DFT results

## outward diffusion of C at the Si-terminated C49-TiSi2(021) surface, axes a < c < b, 1.2 C atoms/nm², from its most stable site 2.37 to 4.73 Å deep to that up to 2.37 Å deep
r2SCAN+rVV10 on rescaled rev-vdW-DF2 geometries results
remark: not checked against measurements; the real surface would probably be partly covered by its own adatoms; a lower route may have been missed; not the effective barrier, as the route passes a lower minimum that would trap the atom
saddle-point energy relative to the initial site, ZPE not included: 1.93 eV